According to PBEsol, a (11-20)-oriented surface of rhombohedral beryllium zinc selenide Be2Zn3Se5 (R3m) (5.8 Å film) has an E_vac − E_CBM of 4.0 eV.
At the r²SCAN level, a (100)-oriented surface of orthorhombic lithium ruthenium tin oxide Li2RuSnO6 (Pnn2) (4.9 Å film) shows a mean NN distance of 1.884 Å, an extent of the slab's atomic coordinates along the surface normal of 4.856 Å and a minimum distance between any two atoms of 1.676 Å.
According to PBEsol, a Fe substitutional on Ru in tetragonal magnesium ruthenium arsenide MgRuAs (P4/nmm) (1 in 8) has a substitution energy of 0.3 eV.
According to r2SCAN+D3(BJ), monoclinic tungsten molybdenum rhenium selenide WMo2ReSe8 (Pm) has a ΔEf of -0.6 eV atom⁻¹.
According to HSE06, a (100)-oriented surface of melilite-type Be2Y2SiO7 (10.9 Å film) has an E_vac − E_CBM of 1.2 eV.
At the PBEsol level, orthorhombic francium sodium lithium phosphide FrNaLiP (Pmn21) shows a bulk elastic modulus of 18 GPa.
At the HSE06 level, a (010)-oriented surface of monoclinic iridium telluride IrTe5 (C2/m) (8.1 Å film) (remark: doubtful: it includes the strain energy of another functional's geometry) shows a γ_surf of 0.6 J/m2.
According to PBEsol, orthorhombic Ti-Nb-Ir compound Ti5NbIr6 (Immm) has a DOS within ~0.4 eV of EF of 0.608 states/eV per atom.